Computed values

InAuZrCl6 (space group P3m1) was studied in LDA (remark: doubtful: it includes the strain energy of another functional's geometry), where its ΔE_mix vs. P-3m1 In2ZrCl6 and P-3m1 Au2ZrCl6 equals 3.494 meV/atom.